DFT results

With rev-vdW-DF2, we obtain for an ordered monolayer of the thiol C11H25NS (R-SH → RS* + H*, R = 11-aminoundecyl, H* on a surface anion) on bare monoclinic HfO2(-111) (2.29 molecules per nm², 1 per cell) (remark: this kind of calculation missed its lab check; such changes were mostly too negative) a change in work function on coating (the step in the vacuum level, with no band bending) of -1.52 eV. Calculations on an ordered monolayer of the carboxylic acid C12H24O2 (R-COOH → RCOO* + H*, R = undecyl, H* on a surface anion) on clean α-Al2O3(0001) surface (5.11 molecules/nm², 1 per cell) with r2SCAN+rVV10 on rev-vdW-DF2 geometries (remark: this kind of calculation missed its lab check; such changes were mostly too negative) yield a change in work function on coating (the step in the vacuum level, with no band bending) of -0.32 eV. Calculations on an ordered monolayer of the phosphonic acid C12H27O3P (R-PO(OH)2 → RPO3* + H2, R = dodecyl) on bare (110)-oriented tantalum surface (5.21 molecules/nm², 2 per cell) with BEEF-vdW on rev-vdW-DF2 geometries (remark: this kind of calculation missed its lab check; such changes were mostly too negative) yield a change in work function on coating of -2.85 eV. Calculations on an ordered monolayer of the thiol C12H23F3S (R-SH → RS* + ½ H2, R = 12,12,12-trifluorododecyl) on bare (111)-oriented copper surface (3.04 molecules/nm², 1 per cell) with rev-vdW-DF2 (remark: this kind of calculation missed its lab check; without the metal adatoms that real thiolates bind; such changes were mostly too negative) yield a change in work function on coating of -0.27 eV. Calculations on an ordered monolayer of the carboxylic acid C3H6O2 (R-COOH → RCOO* + H*, R = ethyl, H* on a surface anion) on bare (101) surface of anatase TiO2 (2.58 molecules/nm², 1 per cell) with optB88-vdW on rev-vdW-DF2 geometries (remark: this kind of calculation missed its lab check; such changes were mostly too negative) yield a change in work function on coating (the step in the vacuum level, with no band bending) of -1.55 eV. Calculations on an ordered monolayer of the alcohol C18H38O (R-OH → RO* + H*, R = octadecyl, H* on a surface anion) on bare monoclinic WO3(001) (3.69 molecules per nm², 2 per cell) with BEEF-vdW on rev-vdW-DF2 geometries (remark: this kind of calculation missed its lab check; such changes were mostly too negative; protons moved, so the layer isn't quite the equation's product) yield a change in work function on coating (the step in the vacuum level, with no band bending) of -1.79 eV. Calculations on an ordered monolayer of the alkyne C8H6 (R-C≡CH → RCC* + ½ H2, R = phenyl) on bare (110)-oriented molybdenum surface (4.77 molecules/nm², 2 per cell) with BEEF-vdW on rev-vdW-DF2 geometries (remark: this kind of calculation missed its lab check; such changes were mostly too negative) yield a change in work function on coating of -0.61 eV. With BEEF-vdW on rev-vdW-DF2 geometries, we obtain for an ordered monolayer of the phosphonic acid C4H11O3P (R-PO(OH)2 → RPO3H* + ½ H2, R = butyl) on bare TiN(100) (3.74 molecules per nm², 1 per cell) (remark: this kind of calculation missed its lab check; such changes were mostly too negative) a change in work function on coating of 0.53 eV. Calculations on an ordered monolayer of the thiol C2H6S (R-SH → RS* + ½ H2, R = ethyl) on bare (110)-oriented tungsten surface (3.54 molecules/nm², 1 per cell) with optB88-vdW on rev-vdW-DF2 geometries (remark: this kind of calculation missed its lab check; such changes were mostly too negative; noisy by about 0.05 eV) yield a change in work function on coating of -1.86 eV. With rev-vdW-DF2, we obtain for an ordered monolayer of the carboxylic acid C3H6O2 (R-COOH → RCOO* + ½ H2, R = ethyl) on bare (0001)-oriented ruthenium surface (5.29 molecules/nm², 1 per cell) (remark: this kind of calculation missed its lab check; such changes were mostly too negative) a change in work function on coating of -1.83 eV. With optB88-vdW on rev-vdW-DF2 geometries, we obtain for an ordered monolayer of the thiol C8H18S (R-SH → RS* + H*, R = octyl, H* on a surface anion) on bare wurtzite ZnO(10-10) (4.47 molecules/nm², 3 per cell) (remark: this kind of calculation missed its lab check; such changes were mostly too negative) a change in work function on coating (the step in the vacuum level, with no band bending) of -0.68 eV. With rev-vdW-DF2, we obtain for an ordered monolayer of the phosphonic acid C18H39O3P (R-PO(OH)2 → RPO3H* + H*, R = octadecyl, H* on a surface anion) on bare rutile SnO2(110) (2.33 molecules/nm², 1 per cell) (remark: this kind of calculation missed its lab check; sensitive to the slab's thickness; such changes were mostly too negative; protons moved, so the layer isn't quite the equation's product) a change in work function on coating (the step in the vacuum level, with no band bending) of -1.22 eV. Calculations on an ordered monolayer of the aminosilane C8H21NSi (O-H* + R-SiMe2(NMe2) → O-SiMe2R* + HNMe2, R = butyl) on β-Si3N4(0001) with surface densities of 6.0 nm⁻² for OH and 6.0 nm⁻² for NH (2 molecules/nm², 1 per cell) with rev-vdW-DF2 (remark: this kind of calculation missed its lab check; such changes were mostly too negative) yield a change in work function on coating (the step in the vacuum level, with no band bending) of -1.11 eV. Calculations on an ordered monolayer of the phosphonic acid C18H39O3P (R-PO(OH)2 → RPO3H* + ½ H2, R = octadecyl) on bare (111)-oriented silver surface (3.47 molecules/nm², 1 per cell) with optB88-vdW on rev-vdW-DF2 geometries (remark: this kind of calculation missed its lab check; such changes were mostly too negative; noisy by about 0.05 eV) yield a change in work function on coating of -0.56 eV. Calculations on an ordered monolayer of the alkene C14H12 (Si-H* + R-CH=CH2 → Si-CH2CH2R*, R = biphenyl-4-yl) on Si(111):H (1 H per topmost Si) (5.21 molecules/nm², 2 per cell) with optB88-vdW on rev-vdW-DF2 geometries (remark: this kind of calculation missed its lab check; such changes were mostly too negative) yield a change in work function on coating (the step in the vacuum level, with no band bending) of -0.70 eV. With BEEF-vdW on rev-vdW-DF2 geometries, we obtain for an ordered monolayer of the carboxylic acid C9H18O2 (R-COOH → RCOO* + ½ H2, R = octyl) on bare (0001)-oriented cobalt surface (4.76 molecules/nm², 1 per cell) (remark: this kind of calculation missed its lab check; such changes were mostly too negative) a change in work function on coating of -1.48 eV.